Calculated properties

compound & space group & case & method & result \\
\hline
WTi2VC4 & P-1 & Mo substituting for W, 1 in 4 & HSE06 & density of states within about 0.4 eV of the Fermi level 0.293 states/eV per atom \\
Ba2GeTe2F2 & P-4m2 & sulfur atom occupying a tellurium lattice site, 1 out of 8 & PBEsol & substitution energy -0.41 eV \\